formula & space group & method & result \\
\hline
tetragonal Ba1 Ge2 Mg4 Si1 & #123 & r2SCAN & elastic stiffness C11 117 GPa; elastic stiffness C12 19.6 GPa; elastic stiffness C13 25.6 GPa; elastic stiffness C33 100 GPa; elastic stiffness C44 47.9 GPa; elastic stiffness C66 43.4 GPa \\
triclinic C$_{6}$H$_{4}$CuN$_{5}$ & #2 & r2SCAN+rVV10 & elastic stiffness C11 81.2 GPa; elastic stiffness C12 16.2 GPa; elastic stiffness C13 10.3 GPa; elastic stiffness C22 22.9 GPa; elastic stiffness C23 28.2 GPa; elastic stiffness C33 61.4 GPa \\
LiErP4O12 & C2/c & r2SCAN & elastic stiffness C11 133 GPa; elastic stiffness C12 37.1 GPa; elastic stiffness C13 38.4 GPa; elastic stiffness C22 144 GPa; elastic stiffness C23 9.7 GPa; elastic stiffness C33 120 GPa \\
triclinic C$_{10}$H$_{13}$NO$_{6}$ & #1 & r2SCAN+rVV10 & elastic stiffness C11 21.0 GPa; elastic stiffness C12 15.6 GPa; elastic stiffness C13 6.7 GPa; elastic stiffness C22 65.7 GPa; elastic stiffness C23 9.7 GPa; elastic stiffness C33 24.9 GPa \\
triclinic MnAu$_{2}$(CN)$_{8}$·8H$_{2}$O & #2 & r2SCAN+rVV10 & elastic stiffness C24 2.4 GPa; elastic stiffness C25 -1.4 GPa; elastic stiffness C26 1.8 GPa; elastic stiffness C34 0.0 GPa; elastic stiffness C35 13.2 GPa; elastic stiffness C36 -0.7 GPa \\
tetragonal Ir3 Rh2 & #139 & r2SCAN & elastic stiffness C11 639 GPa; elastic stiffness C12 153 GPa; elastic stiffness C13 232 GPa; elastic stiffness C33 547 GPa; elastic stiffness C44 241 GPa; elastic stiffness C66 167 GPa \\
monoclinic Se4 Ti2 V1 & #8 & r2SCAN & elastic stiffness C44 49.1 GPa; elastic stiffness C55 40.6 GPa; elastic stiffness C66 47.0 GPa; elastic stiffness C15 -11.4 GPa; elastic stiffness C25 9.6 GPa; elastic stiffness C35 8.3 GPa \\
monoclinic C$_{13}$H$_{18}$N$_{2}$O & #4 & r2SCAN+rVV10 & elastic stiffness C44 5.4 GPa; elastic stiffness C55 4.8 GPa; elastic stiffness C66 8.4 GPa; elastic stiffness C15 -0.4 GPa; elastic stiffness C25 -1.1 GPa; elastic stiffness C35 3.5 GPa \\